Calculated properties

Task: estimate the HSE06 on r2SCAN geometries result for a Zn atom (neighbours O at 1.85, 1.95 and 2.01 Å; nearest metal In at 2.99 Å; 2.25 Å from the defect) at an O vacancy holding one H (charge 0; as H on metal; the missing O was bonded to 1 In, 1 Ga and 1 Zn; nearest metals In at 1.7 Å, Zn at 2.2 Å, Zn at 3.2 Å, In at 3.4 Å and Ga at 3.4 Å) in underdense amorphous InGaZnO4 of density 4.75 g/cm³ (remark: a learned potential made the glass; this form is never the stable one in HSE06).
Answer: Ns↑ − Ns↓ in the atom's PAW sphere 0.002 electrons, α minus β p-electron population in the atom's PAW sphere 0.004 electrons and d contribution to the atomic spin moment inside the PAW sphere 0.004 electrons